DFT results

crystal  symmetry  case  method  remark  result
Mo2CoRh3Cu2  C222  -  r²SCAN  -  electronic DOS in a window of about ±0.4 eV centered on the Fermi energy 0.612 states/eV per atom; shear modulus (VRH average) 104.1 GPa; Hill Young's modulus EH 275.5 GPa; mixing energy relative to MoRh₂Cu and MoCo₂Cu in the I4/mmm structure 18.52 meV per atom; Poisson's ratio (Voigt–Reuss–Hill average) 0.324; polycrystalline longitudinal sound velocity 6.072 km s⁻¹
ordered Sn₀.₅Ge₀.₂₅Si₀.₂₅  P6̄m2  antimony dopant on a silicon site (SbSi), site fraction 1/8  BEEF-vdW  doubtful  electronic DOS in a window of about ±0.4 eV centered on the Fermi energy 0.196 states/eV per atom
UCu₂As₂ (uranium copper arsenide)  P3̄m1  -  MS-B86bl  -  electronic DOS in a window of about ±0.4 eV centered on the Fermi energy 0.723 states/eV per atom; spin polarisation of the electronic states near the Fermi level 89.58 %; largest local magnetic moment (spin contribution) 2.023 μB
YRu₂Ga₂B (yttrium ruthenium gallium boride)  P4/mmm  manganese dopant on a ruthenium site (MnRu), site fraction 1/8  r2SCAN+rVV10  -  electronic DOS in a window of about ±0.4 eV centered on the Fermi energy 0.406 states/eV per atom
D019 WIr₃  -  indium dopant on an iridium site (InIr), site fraction 1/18  r²SCAN  -  electronic DOS in a window of about ±0.4 eV centered on the Fermi energy 0.579 states/eV per atom
Y4CoGa3  Pmm2  neutral Ga vacancy (site 1 of 3), 32-atom cell  r²SCAN  -  electronic DOS in a window of about ±0.4 eV centered on the Fermi energy 0.857 states/eV per atom
K2NiF4-type distrontium ruthenate  -  chlorine dopant on an oxygen site (ClO) (next to 2 Ru), doped with 12.5% chlorine  HISS  -  electronic DOS in a window of about ±0.4 eV centered on the Fermi energy 0.140 states/eV per atom
ordered InP₀.₅As₀.₅  P3m1  -  r²SCAN  -  electronic DOS in a window of about ±0.4 eV centered on the Fermi energy 0.346 states/eV per atom
Ta₂Nb₂V₃C₇ (tantalum niobium vanadium carbide)  R3̄m  -  HSE03  -  electronic DOS in a window of about ±0.4 eV centered on the Fermi energy 0.372 states/eV per atom
Ti4V3C3N4  R3m  -  r2SCAN+SOC  -  electronic DOS in a window of about ±0.4 eV centered on the Fermi energy 0.486 states/eV per atom
NiAs-type aluminum arsenide  -  copper dopant on an aluminum site (CuAl), doped with 16.7% copper  HSE06  -  electronic DOS in a window of about ±0.4 eV centered on the Fermi energy 0.289 states/eV per atom
intermetallic Nb₁₂Al₁₃Co  P2/m  far configuration  r2SCAN+SOC  -  electronic DOS in a window of about ±0.4 eV centered on the Fermi energy 0.542 states/eV per atom
intermetallic Pt₄CoNi₃Ga₄  P1̄  -  GGA-PBEsol  -  electronic DOS in a window of about ±0.4 eV centered on the Fermi energy 0.607 states/eV per atom; spin polarisation of the electronic states near the Fermi level -28.04 %; maximum phonon frequency at Γ (simulation cell) 242.3 cm^-1; largest local magnetic moment (spin contribution) 1.281 μB; mixing energy relative to PtNiGa and PtCoGa in the C2/m structure 5.455 meV per atom
Pd₅AgSi (palladium silver silicide)  P4/mmm  lead dopant on a silver site (PbAg), site fraction 1/4  HSE06  -  electronic DOS in a window of about ±0.4 eV centered on the Fermi energy 0.288 states/eV per atom
Sn3Ge7Si2  P3m1  neutral Ge vacancy (site 2 of 7), 36-atom cell  HSE06  -  electronic DOS in a window of about ±0.4 eV centered on the Fermi energy 0.182 states/eV per atom
intermetallic Ba₄Rh₂Ag  I4̄2d  gold dopant on a silver site (AuAg), site fraction 1/4  GGA-PBEsol  -  electronic DOS in a window of about ±0.4 eV centered on the Fermi energy 0.485 states/eV per atom
V₃W₃N₄ (vanadium tungsten nitride)  P4mm  -  HSE06  -  electronic DOS in a window of about ±0.4 eV centered on the Fermi energy 0.355 states/eV per atom
VMoC  Pca21  P substituting for C, 1 in 8  r²SCAN  -  electronic DOS in a window of about ±0.4 eV centered on the Fermi energy 0.587 states/eV per atom
intermetallic Y₃Zn  P4/mmm  cadmium dopant on a zinc site (CdZn), site fraction 1/8  r2SCAN+SOC  -  electronic DOS in a window of about ±0.4 eV centered on the Fermi energy 1.222 states/eV per atom
Ir₃CoSi₂ (iridium cobalt silicide)  Pmc2₁  neutral iridium monovacancy (VIr) (next to 8 Ir and 5 Si), 24-atom host supercell  HSEsol  -  electronic DOS in a window of about ±0.4 eV centered on the Fermi energy 0.302 states/eV per atom; spin polarisation of the electronic states near the Fermi level 7.60 %; net spin magnetic moment per cell 7.437 μB; largest local magnetic moment (spin contribution) 2.139 μB
tetragonal yttrium dicarbide  -  -  WC  -  electronic DOS in a window of about ±0.4 eV centered on the Fermi energy 0.257 states/eV per atom
Zr4Ru7Si6  Im-3m  -  r2SCAN+SOC  -  electronic DOS in a window of about ±0.4 eV centered on the Fermi energy 0.598 states/eV per atom
intermetallic ZrPd₁₄Sn  P4/mmm  neutral palladium monovacancy (VPd) (site 4 of 5), 32-atom host supercell  r2SCAN-L  -  electronic DOS in a window of about ±0.4 eV centered on the Fermi energy 0.955 states/eV per atom
intermetallic Ti₅Ru₆Al  Immm  neutral titanium monovacancy (VTi) (site 1 of 3), 24-atom host supercell  GGA-PBEsol  -  electronic DOS in a window of about ±0.4 eV centered on the Fermi energy 0.603 states/eV per atom
Co₂HfSi₂ (cobalt hafnium silicide)  I4/mmm  -  HSE12s  -  electronic DOS in a window of about ±0.4 eV centered on the Fermi energy 0.274 states/eV per atom
intermetallic V₂IrCo₂  P4/mbm  -  SCAN+rVV10  -  electronic DOS in a window of about ±0.4 eV centered on the Fermi energy 0.857 states/eV per atom
CoSeS  P213  P substituting for S, 1 in 8  GGA-PBEsol  -  electronic DOS in a window of about ±0.4 eV centered on the Fermi energy 0.685 states/eV per atom
intermetallic PdAu₇  Fm3̄m  cadmium dopant on a palladium site (CdPd), site fraction 1/4  optPBE-vdW  -  electronic DOS in a window of about ±0.4 eV centered on the Fermi energy 0.300 states/eV per atom
face-centered cubic cobalt  -  hafnium at a substitutional site (HfCo), site fraction 1/27  WC  -  electronic DOS in a window of about ±0.4 eV centered on the Fermi energy 1.206 states/eV per atom; spin polarisation of the electronic states near the Fermi level -60.84 %; net spin magnetic moment per cell 39.23 μB; largest local magnetic moment (spin contribution) 1.648 μB
Rh6TiAl  Pmm2  -  r²SCAN  -  electronic DOS in a window of about ±0.4 eV centered on the Fermi energy 0.931 states/eV per atom; mixing energy relative to Rh₃Al and Rh₃Ti in the Pmmn structure 11.94 meV per atom
Sr₄Ni₄Sn₂SiGe₅  Cm  -  HSE06  -  electronic DOS in a window of about ±0.4 eV centered on the Fermi energy 0.363 states/eV per atom
intermetallic Hf₂Pt₁₂AlGa  I4/mmm  -  GGA-PBEsol  -  electronic DOS in a window of about ±0.4 eV centered on the Fermi energy 0.474 states/eV per atom; shear modulus (VRH average) 97.35 GPa; Hill Young's modulus EH 258.7 GPa; maximum phonon frequency at Γ (simulation cell) 230.8 cm^-1; mixing energy relative to HfPt₆Ga and HfPt₆Al in the P4/mmm structure 0.592 meV per atom; Poisson's ratio (Voigt–Reuss–Hill average) 0.329